First-principles data

When Ba2GaTiS5 (#36) is calculated with r²SCAN+rVV10, the gap slope with pressure is -12.3 meV/GPa, the calculated gap slope with log volume is 0.61 eV, the calculated least direct gap slope with log volume is 0.82 eV, the log moment slope with log volume is 0.16 and the hydrostatic bulk modulus is 49.4 GPa.

When Fe(C3H6O)2(SCN)2 (#2) is calculated with r²SCAN+rVV10, the gap slope with pressure is -51.9 meV/GPa, the calculated gap slope with log volume is 0.70 eV, the calculated least direct gap slope with log volume is 0.73 eV, the log moment slope with log volume is -0.03 and the hydrostatic bulk modulus is 13.5 GPa.

We ran r2SCAN on CeCdAsO (#129) and found that its gap slope with pressure is -54.1 meV/GPa, its calculated gap slope with log volume is 3.56 eV, its calculated least direct gap slope with log volume is 3.22 eV, its log moment slope with log volume is 0.19 and its hydrostatic bulk modulus is 65.8 GPa.

We ran r2SCAN on ordered ZnSe0.25S0.75 (#215) and found that its gap slope with pressure is 53.4 meV/GPa, its calculated gap slope with log volume is -4.00 eV, its calculated least direct gap slope with log volume is -4.00 eV and its hydrostatic bulk modulus is 74.8 GPa.

When C12H8FeN10 (#12) is calculated with r²SCAN+rVV10, the gap slope with pressure is 31.1 meV/GPa, the calculated gap slope with log volume is -0.59 eV, the calculated least direct gap slope with log volume is -0.76 eV and the hydrostatic bulk modulus is 19.1 GPa.

When CrSbO5 (#15) is calculated with r²SCAN+U, the gap slope with pressure is 9.6 meV/GPa, the calculated gap slope with log volume is -0.61 eV, the calculated least direct gap slope with log volume is -0.53 eV, the log moment slope with log volume is 0.09 and the hydrostatic bulk modulus is 62.9 GPa.

When BaLaMgSbO6 (#216) is calculated with r2SCAN, the gap slope with pressure is 37.8 meV/GPa, the calculated gap slope with log volume is -5.66 eV, the calculated least direct gap slope with log volume is -6.49 eV and the hydrostatic bulk modulus is 150 GPa.

We ran r²SCAN+rVV10 on Sr3SnS4 (Pmm2) and found that its gap slope with pressure is -61.8 meV/GPa, its calculated gap slope with log volume is 3.21 eV, its calculated least direct gap slope with log volume is 3.18 eV and its hydrostatic bulk modulus is 51.9 GPa.

We ran r²SCAN+rVV10 on B2 thallium(I) chloride and found that its gap slope with pressure is -81.6 meV/GPa, its calculated gap slope with log volume is 2.60 eV, its calculated least direct gap slope with log volume is 2.60 eV and its hydrostatic bulk modulus is 31.9 GPa. As measured, it has a bulk modulus of 23.5 GPa.

When MgNiPdO4 (#74) is calculated with r²SCAN+U, the gap slope with pressure is -7.8 meV/GPa, the calculated gap slope with log volume is 1.29 eV, the calculated least direct gap slope with log volume is 0.60 eV, the log moment slope with log volume is -0.03 and the hydrostatic bulk modulus is 165 GPa.

When PtSeS (#156) is calculated with r²SCAN+rVV10, the gap slope with pressure is -318 meV/GPa, the calculated gap slope with log volume is 7.84 eV, the calculated least direct gap slope with log volume is 3.44 eV and the hydrostatic bulk modulus is 24.6 GPa.

We ran r²SCAN+U on Li2CrCl4 (C2/m) and found that its gap slope with pressure is -84.9 meV/GPa, its calculated gap slope with log volume is 2.00 eV, its calculated least direct gap slope with log volume is 1.67 eV, its log moment slope with log volume is 0.06 and its hydrostatic bulk modulus is 23.5 GPa.

We ran r²SCAN+rVV10 on C28H28CoN2O12 (#2) and found that its gap slope with pressure is 36.2 meV/GPa, its calculated gap slope with log volume is -0.75 eV, its calculated least direct gap slope with log volume is -0.76 eV and its hydrostatic bulk modulus is 20.8 GPa.

We ran r2SCAN on Ba4LaRu3O12 (#12) and found that its gap slope with pressure is -1.1 meV/GPa, its calculated gap slope with log volume is 0.12 eV, its calculated least direct gap slope with log volume is 0.25 eV, its log moment slope with log volume is 0.63 and its hydrostatic bulk modulus is 109 GPa.

When pyrochlore gadolinium hafnate is calculated with r2SCAN, the gap slope with pressure is -10.9 meV/GPa, the calculated gap slope with log volume is 1.98 eV, the calculated least direct gap slope with log volume is 2.17 eV, the log moment slope with log volume is 0.03 and the hydrostatic bulk modulus is 182 GPa.

When K2MgCr2O8·2H2O (P-1) is calculated with r2SCAN, the gap slope with pressure is 12.0 meV/GPa, the calculated gap slope with log volume is -0.48 eV, the calculated least direct gap slope with log volume is -0.42 eV and the hydrostatic bulk modulus is 39.8 GPa.